Simulation summary

- SiH2 adsorbed on amorphous SiO2 with 4.1 OH per nm², coverage 0.69 per nm², intact: HSE06-D3//r²SCAN+rVV10 (remark: the same calculation in r2SCAN+rVV10 missed its lab check; one small patch, and a learned potential made the glass; the surface is metastable, as it has a lower form; at best metastable, as a reacted form is lower in r2SCAN+rVV10) adsorption energy E_ads (negative = exothermic) -1.35 eV
- atomic N adsorbed on aminated monoclinic HfO2(001), with 3.8 bridging NH2 and 3.8 bridging OH per nm², coverage 0.95 per nm²: HSE06-D3//r²SCAN+rVV10 (remark: not checked against measurements; the surface is metastable, as it has a lower form; at best metastable, as a reacted form is lower in r2SCAN+rVV10; a bond of the surface opens) adsorption energy E_ads (negative = exothermic) -1.64 eV, ΔE_ads relative to ½ N2(g) 3.26 eV
- AlMe2(OiPr) adsorbed on fluorinated wurtzite ZnO(10-10), with 11.9 F per nm², coverage 0.75 per nm², intact: ωB97M-V//r²SCAN+rVV10 (remark: not checked against measurements; counts from the monomer, though the vapour can be largely dimers; the surface is metastable, as it has a lower form; at best metastable, as a reacted form is lower in r2SCAN+rVV10; a bond of the surface opens) adsorption energy E_ads (negative = exothermic) -2.61 eV
- WF6 on hydroxylated rutile SnO2(110) (4.7 terminal OH, 4.7 bridging OH per nm²), associative (non-dissociative) adsorption at 0.78 nm⁻²: rev-vdW-DF2//r²SCAN+rVV10 (remark: not checked against measurements; depends on the slab's thickness) adsorption energy E_ads (negative = exothermic) -0.22 eV
- AlEt3 adsorbed on Si(100)-(2×1), with one Cl on each dimer atom, associative (non-dissociative) adsorption at 0.85 nm⁻²: r²SCAN+rVV10 (remark: not checked against measurements; counts from the monomer, though the vapour can be largely dimers; at best metastable, as a reacted form is lower in r2SCAN+rVV10) adsorption energy E_ads (negative = exothermic) -0.56 eV
- SF6 adsorbate on a clean AlN(10-10) substrate, associative (non-dissociative) adsorption at 1.08 nm⁻²: rev-vdW-DF2//r²SCAN+rVV10 (remark: not checked against measurements; at best metastable, as a reacted form is lower in r2SCAN+rVV10) adsorption energy E_ads (negative = exothermic) -0.29 eV
- SiPh(OMe)3 adsorbed on bare Cu(111), associative (non-dissociative) adsorption at 0.67 nm⁻²: vdW-DF2 (remark: the same calculation in r2SCAN+rVV10 missed its lab check) adsorption energy E_ads (negative = exothermic) -0.83 eV
- SiH3(NEt2) adsorbed on bare α-Al2O3(0001), coverage 0.73 per nm², intact: RPBE-D3//r²SCAN+rVV10 (remark: not checked against measurements; partly dissociated, with a bond stretched by over 18%; at best metastable, as a reacted form is lower in r2SCAN+rVV10) adsorption energy E_ads (negative = exothermic) -2.20 eV
- HiPr-amd adsorbed on Co/Si-terminated CoSi2(110), HiPr-amd: N,N'-diisopropylacetamidine: RPBE//rev-vdW-DF2 (remark: the same calculation in rev-vdW-DF2 missed its lab check) E_ads (negative if bound) 0.37 eV, reaction energy to form it from the gases CH4, NH3 and H2 8.62 eV
- SiH3(NMe2) adsorbed on bare monoclinic ZrO2(-111), associative (non-dissociative) adsorption at 0.75 nm⁻²: HSE06-D3//r²SCAN+rVV10 (remark: not checked against measurements) adsorption energy E_ads (negative = exothermic) -1.89 eV
- BH2F adsorbate on Mo(110): rev-vdW-DF2 (remark: this method missed its lab check) E_ads (negative if bound) -2.05 eV, reaction energy to form it from the gases BH3, HF and H2 -3.48 eV
- adsorbed TaBr3 on Al-terminated Al3Ta(110): RPBE//rev-vdW-DF2 (remark: the same calculation in rev-vdW-DF2 missed its lab check) E_ads (negative if bound) -2.92 eV, formation energy (reference species: Ta(s), HBr(g), H2(g)) -3.17 eV
- AsH3 adsorbed on bare Cu2O(111), coverage 0.81 per nm², intact: rev-vdW-DF2//r²SCAN+rVV10 (remark: not checked against measurements; distant slab atoms move, so it may depend on the cell's size; the surface is metastable, as it has a lower form) adsorption energy E_ads (negative = exothermic) -1.17 eV
- HfCp(NMe2)3 adsorbed on bare θ-TaN(0001), ending in Ta, associative (non-dissociative) adsorption at 1.12 nm⁻²: rev-vdW-DF2 (remark: the same calculation in r2SCAN+rVV10 missed its lab check; the surface is metastable, as it has a lower form) adsorption energy E_ads (negative = exothermic) -3.16 eV
- B2H6 on Cl-terminated Si0.5Ge0.5(100)-(2×1), with one Cl per dimer atom, associative (non-dissociative) adsorption at 0.82 nm⁻²: RPBE-D3//r²SCAN+rVV10 (remark: not checked against measurements; one random arrangement of the alloy) adsorption energy E_ads (negative = exothermic) -0.17 eV
- SiI3N(C(CH3)(NCH3))(CH3) adsorbed on Ni-terminated δ-Ni2Si(100) (axes b < a < c): rev-vdW-DF2 (remark: this method missed its lab check; a lower, chelated state may have been missed; some starts fell apart, so it may be short-lived) E_ads (negative if bound) -2.00 eV, formation energy relative to CH4(g), NH3(g), SiH4(g), HI(g) and H2(g) -0.17 eV
- acetone adsorbed on W(110), with half a layer of O in threefold hollows (2×1), coverage 0.88 per nm², intact: vdW-DF2 (remark: not checked against measurements) adsorption energy E_ads (negative = exothermic) -0.79 eV
- MoOBr on Si-terminated tetragonal MoSi2(112) in the presence of preadsorbed oxygen (12.1 × 10¹⁴ atoms/cm²), lateral cell area: 1.24 nm²: r²SCAN+rVV10//rev-vdW-DF2 (remark: the same calculation in rev-vdW-DF2 missed its lab check on clean surfaces; the surface itself rearranges; the layer rearranges into a higher form than its reference, and a lower one may exist; the layer has a lower arrangement that the search missed; may include a further rebuilding of the surface) E_ads (negative if bound) -4.30 eV, adsorption energy difference from the bare surface (positive if weaker) 1.53 eV
- hexafluorobutadiene adsorbed on a free monolayer of WSe2, associative (non-dissociative) adsorption at 0.66 nm⁻²: r²SCAN+rVV10 (remark: not checked against measurements) adsorption energy E_ads (negative = exothermic) -0.41 eV
- atomic Cl adsorbed on Al-terminated θ-CuAl2(001) precovered with 15.7 Al per nm², 1.46 nm² cell: rev-vdW-DF2 (remark: this method missed its lab check on clean surfaces; the surface itself rearranges) E_ads (negative if bound) -3.87 eV, adsorption energy difference from the bare surface (positive if weaker) 0.03 eV
- SiCl4 adsorbed on bare tetragonal SrTiO3(001), TiO2-ended, coverage 0.83 per nm², intact: ωB97M-V//r²SCAN+rVV10 (remark: not checked against measurements; the real surface's reconstruction is left out; at best metastable, as a reacted form is lower in r2SCAN+rVV10) adsorption energy E_ads (negative = exothermic) -2.27 eV
- SiI3N(CH3)2 adsorbed on Si-terminated Mo5Si3(110): optB88-vdW//rev-vdW-DF2 (remark: the same calculation in rev-vdW-DF2 missed its lab check) E_ads (negative if bound) -1.12 eV, formation energy relative to CH4(g), NH3(g), SiH4(g), HI(g) and H2(g) -1.89 eV
- NO adsorbate on a clean InP(110) substrate, associative (non-dissociative) adsorption at 0.68 nm⁻²: HSE06-D3//r²SCAN+rVV10 (remark: the same calculation in r2SCAN+rVV10 missed its lab check; a bond of the surface opens) adsorption energy E_ads (negative = exothermic) -0.14 eV
- N2 adsorbed on Si-terminated HfSi(210) (axes b < c < a): rev-vdW-DF2 (remark: this method missed its lab check) E_ads (negative if bound) -0.72 eV, E_form using NH3 gas and H2 gas as references 0.96 eV
- iPrOH adsorbed on bare β-Ga2O3(010), associative (non-dissociative) adsorption at 0.73 nm⁻²: rev-vdW-DF2//r²SCAN+rVV10 (remark: the surface is metastable, as it has a lower form) adsorption energy E_ads (negative = exothermic) -1.85 eV
- adsorbed SiCl2I2 on Si-terminated TaSi2(10-12): RPBE//rev-vdW-DF2 (remark: the same calculation in rev-vdW-DF2 missed its lab check) E_ads (negative if bound) 0.39 eV, formation energy referenced to gas-phase HCl, SiH4, HI and H2 -2.10 eV
- ZrCl4 adsorbed on Ru(0001), with a quarter layer of O in hcp hollows (2×2), coverage 0.99 per nm², intact: vdW-DF2 (remark: not checked against measurements) adsorption energy E_ads (negative = exothermic) -1.70 eV
- CH3CH(CH3)NH2 on (010)-oriented NiSi with a mixed Ni/Si terminating layer (crystal axes chosen so that b < a < c): RPBE//rev-vdW-DF2 (remark: the same calculation in rev-vdW-DF2 missed its lab check) E_ads (negative if bound) -0.67 eV, reaction energy to form it from the gases CH4, NH3 and H2 1.90 eV
- β-Si3N4(10-10) with 4.5 NH2 and 4.5 NH per nm² and atomic O adsorbed, θ = 0.76 nm⁻²: r²SCAN+rVV10 (remark: not checked against measurements; at best metastable, as a reacted form is lower in r2SCAN+rVV10; a bond of the surface opens) adsorption energy E_ads (negative = exothermic) -2.85 eV, ΔE_ads relative to ½ O2(g) -0.02 eV
- I adatom on O-precovered, Al-terminated RuAl(100) (20.5 O/nm²), lateral cell area: 1.07 nm²: optB88-vdW//rev-vdW-DF2 (remark: the same calculation in rev-vdW-DF2 missed its lab check on clean surfaces; the surface itself rearranges; the layer rearranges into a lower form than its reference; may include a further rebuilding of the surface) E_ads (negative if bound) -2.03 eV, adsorption energy difference from the bare surface (positive if weaker) 1.12 eV
- adsorbed F2 on clean anatase-TiO2(101), associative (non-dissociative) adsorption at 0.86 nm⁻²: rev-vdW-DF2//r²SCAN+rVV10 (remark: not checked against measurements; at best metastable, as a reacted form is lower in r2SCAN+rVV10) adsorption energy E_ads (negative = exothermic) -0.26 eV
- SiH2Cl2 on Si-terminated TiSi(210) (b < c < a setting): optB88-vdW//rev-vdW-DF2 (remark: the same calculation in rev-vdW-DF2 missed its lab check) E_ads (negative if bound) -1.44 eV, reaction energy to form it from the gases HCl, SiH4 and H2 -3.09 eV